DFT results

Crystal & Space group & System & Method & Total magnetic moment per atom [μ_B/atom] \\
\hline
MnNi$_{10}$ & No. 12 & under uniaxial strain of +2.4% in the [010] direction & PBEsol & 0.83 \\